{"compound": "clean (0001) surface of ruthenium", "system": "etch step ClF3(g) → Cl (on 3 Ru) + F (on 2 Ru) + 2 F (each on 3 Ru) (ClF3 breaking its Cl-F bond), surface unit cell of 1.01 nm²", "method": "r2SCAN+rVV10", "remark": "not checked against measurements; no saddle was found", "activation barrier (from the start of the path) [eV]": 0.00}
{"compound": "beta-Si3N4 (0001) with 6.0 OH and 6.0 NH groups per nm²", "system": "reaction OH* + BuSH → SBu* + H2O (BuSH = butanethiol), 1.50 nm² surface unit cell", "method": "r2SCAN+rVV10", "remark": "this method missed its lab check on barriers; the slab has a lower form", "activation barrier (from the adsorbed state) [eV]": 2.43, "transition-state energy (relative to the separated reactants) [eV]": 1.81}
{"compound": "H-covered Si(110) surface, apart from the reacting sites", "system": "reaction SiH2Cl2(g) → SiHCl2* + H* (dissociative adsorption) at two top atoms that surface each other across a trough (bare Si and bare Si), surface cell area 1.25 nm²", "method": "RPBE//r2SCAN+rVV10", "remark": "r2SCAN+rVV10 missed its lab check on barriers; a barrierless path may exist", "activation barrier (from the adsorbed state) [eV]": 0.20, "transition-state energy (relative to the separated reactants) [eV]": 0.42, "reverse barrier [eV]": 2.07, "overall barrier (largest rise from any state to a later one) [eV]": 0.42}
{"compound": "amorphous Al2O3 with 7.2 OH/nm²", "system": "reaction C3H9OSi* + H* → C3H10OSi at a full inhibitor layer of chlorotrimethylsilane (bound by SiMe3Cl + H* → SiC3H9* + HCl; 2.7 per nm²), 1.11 nm² surface unit cell", "method": "r2SCAN+rVV10", "remark": "this method missed its lab check on layers' densities and losses; one patch of a glass that a learned potential made; the slab has a lower form", "activation barrier [eV]": 0.47, "reaction energy (to the adsorbed products) [eV]": 0.33, "reaction energy (to the separated products) [eV]": 1.38, "desorption energy of the gaseous product [eV]": 1.06}
{"compound": "amorphous SiO2 with a surface OH density of 4.1 nm⁻²", "system": "etch step (*O)2SiF2 + MeOH(g) → (*O)SiF2(OCH3) + *OH (MeOH breaking the Si-O back bond; once the site has reacted with 1 HF), Si center, neighbors before reaction F (1.57 Å), F (1.58 Å), O (1.59 Å) and O (1.61 Å), scission of the 1.61 Å bond, 1.45 nm² cell", "method": "r2SCAN+rVV10", "remark": "this method missed its lab check on barriers; a higher saddle may lie on the way; one patch of a glass that a learned potential made; one site of one small amorphous model; the surface is metastable, as it has a lower form", "activation barrier (from the adsorbed state) [eV]": 1.48, "transition-state energy (relative to the separated reactants) [eV]": 0.63, "reverse barrier [eV]": 1.04}
{"compound": "amorphous HfO2 with 6.7 OH/nm²", "system": "reaction C6H13S* + H* → HexSH at a full inhibitor layer of hexanethiol (bound by HexSH + OH* → C6H13S* + H2O; 4.2 per nm²), 1.19 nm² surface unit cell", "method": "optB88-vdW//r2SCAN+rVV10", "remark": "r2SCAN+rVV10 missed its lab check on layers' densities and losses; one patch of a glass that a learned potential made", "activation barrier [eV]": 0.37, "reaction energy (to the adsorbed products) [eV]": 0.12, "reaction energy (to the separated products) [eV]": 1.45, "desorption energy of the gaseous product [eV]": 1.33}
{"compound": "hydrogen-passivated Si0.5Ge0.5(100)-(2×1) surface with a single H on every dimer atom", "system": "reaction Si-H* + SiH2Cl2 → Si-Cl* + SiH3Cl, 1.22 nm² surface unit cell", "method": "rev-vdW-DF2//r2SCAN+rVV10", "remark": "r2SCAN+rVV10 missed its lab check on barriers; one random arrangement of the alloy", "activation barrier (from the adsorbed state) [eV]": 1.34, "transition-state energy (relative to the separated reactants) [eV]": 1.05}
{"compound": "clean tungsten (110) surface", "system": "reaction triazole → C2H3N3* (with its ring open; triazole = 1,2,4-triazole), 1.13 nm² surface unit cell", "method": "RPBE//r2SCAN+rVV10", "remark": "r2SCAN+rVV10 missed its lab check on barriers", "activation barrier (from the adsorbed state) [eV]": 0.36, "transition-state energy (relative to the separated reactants) [eV]": -0.47}